Simulation summary

Al3NiZr2 (space group R-3m, no. 166) / PBEsol / formation energy per atom: -0.59 eV atom⁻¹
Nb2Ba2TeO10 (space group Pbca, no. 61) / G₀W₀@r2SCAN (with r2SCAN's spin-orbit coupling added) / calculated minimum direct band gap (G0W0+SOC): 5.62 eV / calculated G0W0+SOC direct–fundamental gap difference: 0.02 eV